DFT results

Calculations on a bilayer of GaSe-type GaInSe2 (Se-Ga-In-Se from the bottom) on SnSe2 in AbC AccA stacking (bottom-up stacking notation, uppercase anions, strained into a commensurate 1×1 cell) with optB86b-vdW (remark: not checked against measurements) yield a change in electrostatic potential from the bottom vacuum to the top vacuum of -112.3 mV, an in-plane rigid-layer mode frequency of 14.2 1/cm and a layer-breathing mode (LBM) frequency for rigid layers of 25.9 1/cm. Calculations on AbC/BcA-stacked ZrSSe over HfSe<sub>2</sub> (Se, Zr and S planes from the bottom up) (bottom-up stacking notation, uppercase anions, strained into a commensurate 1×1 cell) with optB86b-vdW (remark: not checked against measurements) yield a change in electrostatic potential from the bottom vacuum to the top vacuum of 11.6 mV, an in-plane rigid-layer mode frequency of 10.0 1/cm and a layer-breathing mode (LBM) frequency for rigid layers of 30.3 1/cm. With rev-vdW-DF2, we obtain for a bilayer of ZrSSe (S-Zr-Se from the bottom) in AbC CaB stacking (sites lettered from the bottom, anions in capitals) (remark: not checked against measurements) a change in electrostatic potential from the bottom vacuum to the top vacuum of -109.8 mV. Calculations on a parallel bilayer of CdCl2 on SnSe2 in AbC AbC stacking (sites lettered from the bottom, anions in capitals, strained to a common lattice) with rev-vdW-DF2 (remark: not checked against measurements) yield a change in electrostatic potential from the bottom vacuum to the top vacuum of 76.3 mV, an in-plane rigid-layer mode frequency of 15.2 1/cm and a layer-breathing mode (LBM) frequency for rigid layers of 28.2 1/cm. With rev-vdW-DF2, we obtain for SnSSe (S/Sn/Se, bottom to top) atop monolayer ZrS<sub>2</sub>, AbC CaB stacking (bottom-up stacking notation, uppercase anions, strained into a commensurate 1×1 cell) (remark: not checked against measurements) a change in electrostatic potential from the bottom vacuum to the top vacuum of 451.2 mV. With optB86b-vdW, we obtain for an antiparallel bilayer of CdI2-type ZnBr2 on SnSe2 midway between AbC AcB and AbC BaC stacking (bottom-up stacking notation, uppercase anions, strained into a commensurate 1×1 cell) (remark: not checked against measurements) a change in electrostatic potential from the bottom vacuum to the top vacuum of 101.5 mV. Calculations on a bilayer of WSiGeN4 (N-Si-N-W-N-Ge-N from the bottom) on MoSi2N4 in AbBcBbA BcCaCcB stacking (bottom-up stacking notation, uppercase anions, strained into a commensurate 1×1 cell) with HSE06-D3(BJ) on r2SCAN+rVV10 geometries (remark: not checked against measurements) yield a change in electrostatic potential from the bottom vacuum to the top vacuum of -421.3 mV. Calculations on HfSSe (Se/Hf/S, bottom to top) atop monolayer HfS<sub>2</sub>, AbC BaC stacking (bottom-up stacking notation, uppercase anions, strained into a commensurate 1×1 cell) with HSE06-D3(BJ) on r2SCAN+rVV10 geometries (remark: not checked against measurements) yield a change in electrostatic potential from the bottom vacuum to the top vacuum of -19.7 mV. With HSE06-D3(BJ) on r2SCAN+rVV10 geometries, we obtain for monolayer AlSe (GaSe type) on monolayer PtSe<sub>2</sub>, parallel-stacked, AbC BccB (bottom-up stacking notation, uppercase anions, strained into a commensurate 1×1 cell) (remark: not checked against measurements) a change in electrostatic potential from the bottom vacuum to the top vacuum of 105.0 mV. Calculations on a bilayer of PtSSe (S-Pt-Se from the bottom) on PtS2 in AbC BcA stacking (sites lettered from the bottom, anions in capitals, strained to a common lattice) with HSE06-D3(BJ) on r2SCAN+rVV10 geometries (remark: not checked against measurements) yield a change in electrostatic potential from the bottom vacuum to the top vacuum of 757.1 mV. With rev-vdW-DF2, we obtain for a bilayer of SnSSe (S-Sn-Se from the bottom) on SnSSe (Se-Sn-S from the bottom) in AcB CaB stacking (stacking listed bottom to top, anions in uppercase) (remark: not checked against measurements) a change in electrostatic potential from the bottom vacuum to the top vacuum of -37.5 mV, an in-plane rigid-layer mode frequency of 19.7 1/cm, a layer-breathing mode (LBM) frequency for rigid layers of 29.5 1/cm and an atom-averaged electrostatic potential of the upper layer minus that of the lower layer of -40.4 mV. With HSE06-D3(BJ) on r2SCAN+rVV10 geometries, we obtain for a bilayer of PtSSe (S-Pt-Se from the bottom) on ZrS2 in AbC BaC stacking (sites lettered from the bottom, anions in capitals, strained to a common lattice) (remark: not checked against measurements) a change in electrostatic potential from the bottom vacuum to the top vacuum of 621.5 mV.